Calculated properties

Q: What does DFT (LDA) give for Ge,Sn-codoped polar orthorhombic ZrO₂ (Pca2₁) with 3.12% Ge and 3.12% Sn on the cation sites (σ = 0, Zr₃₀GeSnO₆₄ SQS (one configuration), lowest path found for P reversal of 32 f.u., no constraint on the path) (remark: not checked against measurements)?
A: The polarisation switching barrier is 16.4 meV per formula unit.

Task: estimate the r2SCAN on r2SCAN+rVV10 geometries result for a surface O atom (bonded to H and 2 Al, and to Al of the adsorbate; donating 2 H bonds to O; 0.1 Å above the adsorbate-free surface's top heavy atom) beside intact adsorbed AlH3(NMe3) on hydroxylated (0001) surface of α-Al₂O₃ with a bridging OH density of 15.3 nm⁻² (adsorbed at a surface density of 0.73 × 10¹⁴ per cm²).
Answer: net Bader charge of the oxygen atom in the ground state -1.56 e and atoms-in-molecules (AIM) charge on O with the core vacancy present and its charge counted -0.98 e

Task: estimate the DFT-r2SCAN result for Lu2Au2In (space group P4/mbm) (remark: not checked against measurements; the lattice has imaginary phonons at 295 K in one or more functionals).
Answer: In s contribution to the projected density of states at the Fermi level 1 % and In p-orbital share of the PDOS at EF 16 %

Q: What does LAK on r2SCAN geometries give for an O atom (bonded to 2 Ga and 1 Zn; 2.73 Å from the defect) at an O vacancy (charge 0; the missing O was bonded to 1 In and 2 Ga; nearest metals Ga at 1.7 Å, Ga at 1.8 Å, In at 2.6 Å, In at 3.2 Å and Zn at 3.5 Å) in a-InGaZnO (In:Ga:Zn = 2:3:1) (remark: such values missed their lab check; a learned potential made the glass)?
A: The oxygen-17 quadrupolar coupling C_Q is 5.14 MHz.